Computed values

ZrCa₆O₈ in Fm3̄m; r2SCAN meta-GGA; bulk modulus B0 108 GPa
ZrHfC in C2/m; r2SCAN meta-GGA; bulk modulus B0 131 GPa
pyrochlore Sn₂Lu₂O₇; r2SCAN meta-GGA; bulk modulus B0 192 GPa
ordered TiIn₀.₈Ga₀.₂ in P4/mmm; r2SCAN meta-GGA; bulk modulus B0 101 GPa
Ag2CdSiSe3S in P1; r2SCAN meta-GGA; bulk modulus B0 41 GPa
InZn₂AgTe₄ in I4̄2m; r²SCAN+rVV10; bulk modulus B0 48 GPa
Si2Te in Cmcm; r²SCAN+rVV10; bulk modulus B0 38 GPa
WBeO₄ in P2/c; r2SCAN meta-GGA; bulk modulus B0 65 GPa
Mn6Fe7 in R-3m; r2SCAN meta-GGA; bulk modulus B0 118 GPa
Y3GaN in Pm-3m; r2SCAN meta-GGA; bulk modulus B0 95 GPa
IrTiO₄ in Cmmm; r2SCAN meta-GGA; bulk modulus B0 264 GPa
Zn₅Ni₆Y₃ in Immm; r2SCAN meta-GGA; bulk modulus B0 109 GPa
In₂CdGeN₄ in I4̄2m; r²SCAN+rVV10; bulk modulus B0 154 GPa
SrCa4(PO4)3F in P63; r2SCAN meta-GGA; bulk modulus B0 93 GPa
karelianite (V₂O₃); r2SCAN meta-GGA; bulk modulus B0 199 GPa [experimental value: bulk modulus = 175 GPa (karelianite, corundum type, 300 K)]
ZnMgSi₂As₄ in I4̄; r2SCAN meta-GGA; bulk modulus B0 71 GPa